Sc6AsS4 (Cmcm, #63), neutral sulfur vacancy (V(S)), under sulfur-rich conditions | DFT-r2SCAN | energy of formation 4.26 eV
Li2Si2O5 (Ccc2, #37), ISPIN = 1 | DFT-r2SCAN | calculated density 2.46 g/cm^3 | E_coh 5.80 eV/atom [observed: Li2Si2O5 (orthorhombic, Ccc2): density = 2.454 g/cm³]
Ag2MgGeSe4 (I-4, #82), (101) slab | DFT-r2SCAN (remark: may be polar) | γ_surf 0.39 J m⁻²
ordered Mg0.75Cd0.25S (R-3m, #166) | r2SCAN+U, scaled to measurement | r2SCAN+U-derived photon energy of Mn(II) emission 1.86 eV
ZrSn2O6 (P4_2/mnm, #136) | HSE06 with spin-orbit coupling where it matters, at 300 K | m*_DOS,e (HSE06) 0.36 mₑ
Ta2VB4 (Immm, #71) | DFT-r2SCAN | volume 9.8 Å³ per atom
BaPtP (P2_13, #198) | DFT-r2SCAN | formation enthalpy -1.26 eV/atom
Gd2US5 (Pnma, #62) | DFT-r2SCAN (remark: the magnetic order is undecided) | largest atomic magnetic moment 6.99 μ_B | saturation magnetization 0.13 T | energy of the lowest non-ferromagnetic order relative to the ferromagnetic state -1 meV per magnetic atom
Ba2Hf3O8 (C2/m), interstitial N | DFT-r2SCAN | M_tot(host cell + one N atom) − M_tot(host cell) 1 μ_B
Zr6RuO (Pmc21) | DFT-r2SCAN | formation enthalpy -0.85 eV/atom
Sr4Bi2O (I4mm, #107), substitutional antimony on the strontium site (Sb(Sr)) | the study of a defect (r2SCAN+rVV10, against HSE06's band edges, with one trapped carrier's self-interaction removed) | formation energy of the defect with the Fermi level at mid-gap, under growth conditions that favour it 1.81 eV | mid-gap defect formation energy minimised over sites and allowed chemical potentials 1.80 eV
Fe2GeO5 (P-1, #2) | DFT-HSE06 | calculated minimum direct band gap 3.25 eV | calculated band gap with SOC 2.95 eV